Computed values

At the PBE+D3(BJ) level, the (100) surface plane of ordered Ga0.8Al0.2As (Imm2, orthorhombic) (8.1 Å film) shows an EA of 3.8 eV. At the GGA-PBE level, VGe3 (Pm-3n, cubic) shows a density of states within about 0.4 eV of the Fermi energy of 0.637 states/eV per atom, a DOS spin polarization near EF of -7.96 % and a maximum local spin moment of 1.571 μ_B. According to r2SCAN+rVV10, In substituting for Nb in NbW3Te8 (Pm) (1 in 4) has a density of states within about 0.4 eV of the Fermi energy of 0.326 states/eV per atom. According to GGA-PBE, the O_C defect (next to 6 Ta) in Ta2TiC3 (C2/m, monoclinic) (under -0.75% of biaxial strain in the (11-20) plane ({110} on the underlying cubic axes), 1 in 12) has an a-axis length of 5.399 angstrom, a cell parameter along the b axis of 3.163 angstrom, a lattice parameter c of 7.603 angstrom, a doped-site bond distance d_avg, averaged over the 6 nearest neighbours of 2.326 angstrom and a volume change per atom of 0.293 %.